Calculated properties

amorphous indium zinc oxide with an atomic In:Zn ratio of 1:2, Zn atom (bonded to 4 O at 1.92 to 2.08 Å) (the higher in coupling of 2 such), quenched sample no. 3, free of defects / r2SCAN with semicore states (remark: such values missed their lab check; a learned potential made the glass) / ⁶⁷Zn C_Q 45.0 MHz
additional lanthanum atom in the amorphous ZrB2 matrix, relaxed from the largest voids, site-averaged / r2SCAN (remark: a learned potential made the glass) / electrons lost by La at its resting site (Bader analysis) 0.93 e / La Bader volume at the local minimum 20.2 Å³ / atomic magnetic moment of La at a local energy minimum 0 μ_B / nearest-neighbor distance of La in the relaxed structure 2.56 Å
near-interface Ge dangling bond with three Ge back-bonds at Al2O3/Ge(001), 0.7 Å into the Ge from interface 1, the upper (001) face of Ge against Al2O3, total charge 0, reaction: Ge-H + H′2 → Ge-H′ + HH′ / HSE06 (remark: one path at one site in one model; an end point may not be fully relaxed; not checked against measurements) / ΔE of the final state (reference: passivated site alone at q = 0 and free H2) 0.17 eV
hexagonal lanthanum sesquioxide, Co on the La site (Co_La), total magnetic moment 5 μB for q = +1 and 4 μB for q = 0 / HSE06 + one-dimensional multiphonon theory (remark: the host also self-traps holes; such values missed their lab check badly, and real capture can be far faster) / hole trapping cross-section at 300 K, direct multiphonon mechanism, trap charge 0 before capture 5.4e-15 cm² / hole trapping cross-section at 150 K, direct multiphonon mechanism, trap charge 0 before capture 8.9e-15 cm² / hole trapping cross-section at 450 K, direct multiphonon mechanism, trap charge 0 before capture 3.8e-15 cm² / nonradiative hole capture coefficient at 300 K, direct multiphonon emission, for a centre initially in charge state 0 4.2e-08 cm³/s / thermal activation energy of σ_p near 300 K, hole capture by the defect in charge state 0 -0.02 eV
Si(111) with each topmost Si atom capped by a single OH group, band of the antisymmetric Si-C stretch of CH3 bonded to Si (mixed with the rock of CH3 bonded to Si; 2 modes per cell) at the reacting site after the step O-H* + SiMe3(NMe2) → O-SiMe3* + HNMe2, cell area 1.2 nm² / rev-vdW-DF2 (remark: an idealized termination; the product may have lower forms) / mean bond length ⟨r⟩ of the stretching bonds 1.873 Å
amorphous indium zinc oxide with an atomic In:Zn ratio of 5:1, O atom (of a hydroxyl; neighbours Zn at 2.18 Å (which has 5 O), In at 2.27 Å (6 O), In at 2.37 Å (6 O); H at 0.970 Å; 0.97 Å from the defect) at interstitial H (charge -1; as a hydroxyl; nearest metals In at 2.4 Å, Zn at 2.5 Å, In at 2.7 Å, In at 2.9 Å and In at 2.9 Å) / r2SCAN ΔSCF (remark: a learned potential made the glass; it may ionize in a larger cell; metals trap two of the electrons, and in HSE06 such forms are almost never as stable as charge +1; without the cell's charged background, about 0.2 eV higher per unit of positive charge) / ΔBE(O 1s) relative to the O mean in the defect-free film 1.28 eV
breakup of surface-bound SiH2Br2 into an adsorbed SiHBr2 fragment and one hydrogen adatom on the scandium/silicon-terminated (010) face of ScSi (c the shortest axis, b the longest) / harmonic transition-state theory on rev-vdW-DF2 (remark: this method missed its lab check on barriers; an adsorbate has partly split; it probably has a faster way to split; further bonds break past the saddle) / log₁₀ of the forward rate constant k_f (s⁻¹) at 200 °C 6.8 / log₁₀ of the forward rate constant k_f (s⁻¹) at 300 °C 7.9 / log₁₀ of the forward rate constant k_f (s⁻¹) at 400 °C 8.7 / base-10 logarithm of the per-site reverse rate constant in s⁻¹ at 300 °C and unit coverages 13.1
reaction 5 Ti(N(CH3)2)2Cl2(g) + 3 SiCl4(g) + 6 H2(g) → Ti5Si3(s) + 10 CH3NCH2(g) + 22 HCl(g) / ωB97M-V with measured sublimation enthalpies and rev-vdW-DF2's formation energy of the solid (remark: this method missed its lab check) / ΔH_r at 298 K 27.94 eV
C interstitial near the nitrided SiO2/4H-SiC interface on the polar faces, 5.6 Å into the amorphous SiO2 from interface 2, the C face, (000-1), of 4H-SiC against nitrided SiO2, bonded to 2 O + 1 Si at charge +2, bonded to 1 O + 2 Si at charge -2 / HISS (remark: one site in one model; includes a wider rearrangement of the stack; not converged with the cell's size; the same calculation in HSE06 missed its lab check) / effective correlation energy U_eff at charge state +1 -0.32 eV
(2×2)-O_hcp/Ru(0001) at θ_O = 0.25, C atom (in C8H20N2Si; bonded to 3 H and C; C-C 1.52 Å) of reacted SiH2(NHtBu)2 (split into C8H20N2Si (on O and Ru) and 2 × H (on Ru)), coverage 0.57 × 10¹⁴ cm⁻² / r2SCAN+rVV10 (remark: other products may be lower) / C-H bond length (min) 1.09 Å / max. C-H bond distance 1.12 Å / height above the topmost non-hydrogen atom of the adsorbate-free surface 1.5 Å
monoclinic zirconium(IV) oxide, vacancy–La complex (V_O–La_Zr), charge +2, spin 1/2, on the O site with 3 Zr at a mean 2.09 Å, about C1 symmetry, nucleus: O with 3 Zr at 2.04 to 2.16 Å, 2.77 Å from the atom with the most spin / r2SCAN on HSE06 geometries (remark: in a test radical the isotropic part was over 25% off the all-electron value) / ¹⁷O isotropic hyperfine coupling constant -9.38 MHz / electron–nuclear dipolar coupling constant T for ¹⁷O (A∥ = A_iso + 2T) -8.90 MHz
gaseous Hf(SiH3)(NMe2)3, name: tris(dimethylamido)(silyl)hafnium / G0W0@ωB97X-D3(BJ)//ωB97X-D3(BJ) (remark: not checked against measurements) / negative of the energy of occupied level 7 relative to vacuum, counted from the highest, degenerate levels grouped 14.0 eV / negative of the energy of occupied level 8 relative to vacuum, counted from the highest, degenerate levels grouped 15.2 eV / negative of the energy of occupied level 9 relative to vacuum, counted from the highest, degenerate levels grouped 15.5 eV / negative of the energy of occupied level 10 relative to vacuum, counted from the highest, degenerate levels grouped 15.6 eV / negative of the energy of occupied level 11 relative to vacuum, counted from the highest, degenerate levels grouped 16.2 eV / negative of the energy of occupied level 12 relative to vacuum, counted from the highest, degenerate levels grouped 16.5 eV
amorphous gallium zinc oxide with an atomic Ga:Zn ratio of 5:1, Ga atom (bonded to 4 O; 3.83 Å from the defect) at an O vacancy with one H 2.2 Å away (charge -1; as H on metal; the missing O was bonded to 2 Ga and 1 Zn; the metals nearest to the vacant site are Ga at 1.6 Å, Ga at 1.7 Å, Zn at 2.4 Å, Ga at 3.0 Å and Ga at 3.1 Å) / HSE06 on r2SCAN geometries (remark: such values missed their lab check; a learned potential made the glass; metals trap two of the electrons) / gallium-71 quadrupolar coupling C_Q 16.9 MHz
C (Fd-3m), Nb on C's site, net spin 0 μB at charge +1 and 1 μB at charge 0 / HSE06 / donor level (+1/0) above E_v 2.49 eV / donor ionization energy (+1/0) 2.81 eV
bare Ni(111), ordered monolayer of the amine C6H7N (R-NH2 → RNH2*, R = phenyl), 4.81 molecules per nm², 2 per cell / rev-vdW-DF2 (remark: this kind of calculation missed its lab check; such changes were mostly too negative) / work function shift ΔΦ on coating -2.72 eV
wurtzite gallium mononitride, Pt on the Ga site (Pt_Ga), charge state -1, 2 unpaired electrons, free-carrier scattering neglected, defect concentration 1 × 10²⁰ cm⁻³, directionally averaged / HSE06 (partly with r2SCAN force constants) + T-matrix and Boltzmann transport (remark: the same calculation in r2SCAN missed its lab check on dopants that give free carriers; the defect's scattering is probably a little low; leaves out scattering by the defect's spin or reorientation) / lattice thermal conductivity κ_L at 300 K including only the force-constant perturbation of the defect 76.1 W/(m K)